Formula & Symmetry & Method & Formation energy [eV per atom] \\
\hline
LiMgCl$_{2}$Br & P2$_{1}$/m, no. 11 & AM05 & -1.81 \\
Ta$_{4}$Mn & I4/m, no. 87 & MACE-MPA-0 (machine-learned potential) & -0.07 \\
SrZrAs$_{2}$O$_{8}$ & C2/m, no. 12 & HSE06 & -2.28 \\
Fr$_{8}$Hg$_{2}$AsP$_{3}$ & Pm, no. 6 & HSE06 & -0.35 \\